Calculated properties

| compound | case | theory | shortest bond from adsorbate Ru to surface Ru [Å] | minimum bond length from adsorbed-species oxygen to surface ruthenium [Å] | largest Ru-O bond length inside the adsorbate [Å] |
|---|---|---|---|---|---|
| adsorbed RuO3 on Ru(0001) with preadsorbed I at 5.9 atoms/nm² | surface cell area 1.02 nm² | rev-vdW-DF2 | 2.60 | 1.98 | 1.82 |